DFT results

HSE06 predicts that In on Hf's site next to Nb on Hf's site in monoclinic HfO2 (P21/c) (charge -1, spin 1/2, about C1 symmetry, nucleus: Nb with 7 O at 1.94 to 2.27 Å, part of the defect and with the most spin) (remark: not checked against measurements) has a quadrupole coupling eQVzz/h of ⁹³Nb of 120 MHz and a field-gradient asymmetry η of 0.35.

B3LYP-D4/C-PCM predicts that the second transition state in the aqueous cleavage of the Si-O bond of SiF3-OSn(OH)3 (a cluster model of a silicate of Sn) by HF2⁻ (3 further explicit waters, etchant at 1 mol/L, associative path; at this point: 2 H transfers) has a Si-O distance (bond to the leaving group) of 1.662 Å and a magnitude of the imaginary frequency of 664 cm-1.

RPBE//rev-vdW-DF2 gives the elementary step Al(CH3)2ClI* → Al(CH3)2Cl* + I* on the Al/Cu-terminated η2-CuAl(001) surface, with cell axes ordered b < c < a an activation barrier from the adsorbed reactant of 0.47 eV.

r2SCAN gives Y on the Zr site paired with N on the O site in ordered Hf0.5Zr0.5O2 (Pc, monoclinic) (polar orthorhombic phase, Hf and Zr in alternate (001) planes, charge 0, at a 3-fold site of O, C1 symmetry, atom: the defect's N, with 1 O, 2 Hf, 1 Y and 1 Zr as neighbours) a single-atom (Einstein) wavenumber (stiffest axis, with all other atoms held) of 706 cm-1, a single-atom (Einstein) wavenumber (middle axis, with all other atoms held) of 517 cm-1 and a single-atom (Einstein) wavenumber (softest axis, with all other atoms held) of 417 cm-1.

PBEsol gives the band of the rock of CH2 bonded to two C (the lower in wavenumber of 2 such; 2 modes per cell) at the reacting site after the step Ru(EtCp)2 → C14H17Ru* + H* (Ru(EtCp)2 dissociates at a C-H bond of an ethyl's CH3) on bare iridium (111) substrate (1.0 nm² surface cell) (remark: not checked against measurements; the product may have lower forms) an infrared intensity (per cell, field normal to the surface) of 2.1 km/mol.

rev-vdW-DF2 gives the reaction SiHBr3* → SiHBr2* + Br* on Si-terminated Mo5Si3(110) a Br-Si distance in the transition state (breaking bond) of 2.42 Å, a magnitude of the transition state's imaginary frequency (rigid slab) of 74 cm-1, a net Bader charge on the adsorbate in the transition state of -0.22 e and a zero-point correction to the forward barrier of 0.01 eV.

r2SCAN+rVV10 predicts that a vacuum-separated ZrO2 (100) slab containing 6 cation planes and constructed from the non-centrosymmetric orthorhombic structure (space group Pca2_1) (polarization axis c, 1×2 in-plane supercell, no surface passivation, 2 Zr replaced by In plus 1 O vacancy per 51 Å², substitution one cation layer below the outermost) (remark: not checked against measurements) has a mean effective coordination number of In of 5.25, a mean bond length of In of 2.132 Å, a mean Bader charge of In of 1.96 e, a shortest distance from In to In of 3.47 Å, a shortest distance from In to O vacancy of 1.94 Å and a mean change in the bond vectors far from the dopants of 0.03 Å.

rev-vdW-DF2 predicts that the reaction CH3CH2OH* → CH2CH2OH* + H* on Rh(111) precovered with 1.9 acac per nm² (1.57 nm² cell, acac: acetylacetonate) (remark: this method missed its lab check on clean surfaces' barriers) has an activation barrier from the adsorbed reactant of 0.73 eV and a reverse activation barrier from the separately adsorbed products of 0.74 eV.

r2SCAN+rVV10 on r2SCAN geometries gives iridium interstitial in hydrogenated SiCN glass, 39 at.% hydrogen (q = +1, mean over supercells) (remark: not checked against measurements; the glass is a bond-switching model; a lower path may be missing) a barrier to migrate 10 Å from its lowest site of 3.61 eV.

PBEsol on r2SCAN geometries predicts that Ag interstitial migration in IrSi (Pnma, orthorhombic) (lattice parameters b < a < c) (remark: not checked against measurements) has a migration barrier (along [010]) of 1.34 eV, a migration barrier (in all three dimensions) of 2.11 eV, a solution energy at the highest saddle (against bulk Ag) of 4.26 eV, an energy of the true interstitial above the lowest form, where it takes a host atom's site of 1.02 eV and a migration barrier as a true interstitial, never resting on a host atom's site of 2.32 eV.

HSE06 gives K on Si's site in beta-Si3N4 (P63/m) a distance from the K atom to its nearest neighbour, N (charge +1) of 2.51 Å, a displacement of the K atom from the lattice site (charge +1) of 2.40 Å, a distance from the K atom to its nearest neighbour, N (charge 0) of 2.50 Å, a displacement of the K atom from the lattice site (charge 0) of 2.37 Å, a distance from the K atom to its nearest neighbour, N (charge -1) of 2.45 Å and a displacement of the K atom from the lattice site (charge -1) of 2.39 Å.

LAK on r2SCAN geometries gives an O atom (bonded to 1 Ga and 2 Zn; 3.61 Å from the defect) at interstitial H (charge -1; as a hydroxyl; nearest metals Zn at 2.4 Å, Zn at 2.5 Å, Ga at 2.6 Å, Ga at 2.7 Å and Zn at 2.7 Å) in amorphous Ga-Zn oxide (Ga:Zn = 1:1) (remark: such values missed their lab check; a learned potential made the glass; metals trap two of the electrons; includes a lasting rearrangement of the glass) a quadrupole coupling C_Q of ¹⁷O of 4.97 MHz.

RPBE on rescaled r2SCAN geometries predicts that Br migration by the interstitial mechanism in MoN (Pnma) (at rest Br takes a site of N and pushes that atom out) (remark: not checked against measurements; the small cell strains the interstitial, raising its energy; the small cell strains the saddle, raising its energy; one hop wasn't confirmed by a DFT saddle, so a barrier may be higher; a lower path may have been missed) has a migration barrier for diffusion in three dimensions (without zero-point energy) of 4.62 eV and a migration barrier for diffusion in three dimensions (with zero-point energy from r2SCAN) of 4.61 eV.

B3LYP-D4/C-PCM with no outer waters predicts that aqueous [Ca(C2O4)(OH)(H2O)6]⁻ (distorted dodecahedral, singlet, ligand bound by 1 carboxyl O; ligand, in any protonation state: oxalate) has a highest harmonic wavenumber of 3848 cm-1.

HSE06 gives a regular O atom near the interface of SiO2 on Si0.5Ge0.5(001) strained to Si (0.5 Å into the amorphous SiO2 from interface 2, total charge +1, reaction: H in a bond of the channel → H on the interface's O) (remark: one path at one site in one model; more than one step, with one saddle converged; not checked against measurements) a forward barrier of 1.41 eV and a reverse barrier of 1.18 eV.

PBEsol on HSE06 geometries gives Cl on C's site next to Ga on Si's site in 4H-SiC (P63mc) (4H polytype, charge -1, spin 1/2, on the hexagonal site of C and the hexagonal site of Si, about C1 symmetry, nucleus: Si with 4 C at 1.89 Å and 1 Si at 2.63 Å, 2.63 Å from the atom with the most spin) (remark: rough, as it's sensitive to the k-mesh; the isotropic part lacks core polarization) an isotropic ²⁹Si hyperfine coupling a of -21.3 MHz and an axial ²⁹Si hyperfine coupling b (A∥ = a + 2b) of -1.68 MHz.

r2SCAN with semicore states predicts that a Zn atom (bonded to 4 O at 1.94 to 2.04 Å) in indium zinc oxide (amorphous, 1 In per 3 Zn) (pristine structure from quench run 5) (remark: such values missed their lab check; a learned potential made the glass; the sign means little, as η is near 1) has a quadrupole coupling C_Q of ⁶⁷Zn of 13.1 MHz.

r2SCAN gives C on Al's site next to C on Al's site in α-Al2O3 (R-3c) (charge +4, Ci symmetry, local vibrational mode: the 2nd highest of 6, shared by the defect's C and C) (remark: its lab check passed, but had no case like this) a harmonic wavenumber of 1499 cm-1 and a harmonic wavenumber (¹³C in place of ¹²C at both of the defect's C) of 1457 cm-1.

r2SCAN gives oxygen vacancy with incorporated nitrogen near the interface between amorphous HfO2 and the amorphous In3GaZn2O8 beneath it (depth in a-In3GaZn2O8 = 0.5 Å, relative to interface 1) (remark: one site in one model; a lower structure may be missing; the passivant doesn't stay bonded at the defect; includes a wider rearrangement of the stack; not checked against measurements) a passivation reaction energy (negative if exothermic) exchanging atoms with N2 molecules (Fermi level at mid-gap of amorphous In3GaZn2O8) of 1.34 eV and a passivation reaction energy (negative if exothermic) from NH3, releasing 3/2 H2 (Fermi level at mid-gap of amorphous In3GaZn2O8) of 2.33 eV.

PBEsol gives wurtzite ZnO with Li on 16.7% of the cation sites and Ga on 16.7% of the cation sites (stress-free, one quasi-random Zn32Li8Ga8O48 cell, lowest unconstrained path found for polarization reversal in 48 formula units) (remark: not checked against measurements) a switching barrier of 47.5 meV per formula unit.

r2SCAN with HSE06 band edges + a hydrogenic model with r2SCAN's band mass gives Al on the Zn site in zinc-blende ZnS (F-43m, cubic) (growth conditions chosen to minimise the dopant's formation energy, chemical potentials of -0.28 eV (Al) and 0 eV (Zn) referenced to the elements) (remark: not checked against measurements) a formation energy with Fermi level at valence band top (charge 0) of 1.35 eV.

optB88-vdW//rev-vdW-DF2 predicts that the reaction SiFI* → SiI* + F* on Si/Ti-terminated Ti5Si3(0001) (remark: the same calculation in rev-vdW-DF2 missed its lab check; the program warned about an electronic state; the barrier may be too low, as DFT didn't follow the whole path) has an activation barrier from the adsorbed reactant of 0.29 eV.

HSE06 predicts that Cr on the Sn site in rutile SnO2 (P42/mnm, tetragonal) (uncharged, 2 unpaired e⁻) has an on-site force constant of Cr (softest direction) of 17.5 eV/Å², an on-site force constant of Cr (intermediate direction) of 20.1 eV/Å² and an on-site force constant of Cr (stiffest direction) of 27.9 eV/Å².

HSE06 gives interstitial O near the interface of HfO2 on GaN(0001) (3.5 Å into the amorphous HfO2 from interface 1, the Ga face, (0001), of GaN against HfO2, bonded to 3 Hf + 1 O at charge 0, bonded to 4 Hf at charge -2) (remark: one site in one model; a metastable level; includes a wider rearrangement of the stack; not converged with the cell's size; this method missed its lab check; includes rebonding) a mass-weighted displacement ΔQ between the charge states (0/-1) of 5.6 amu^½ Å.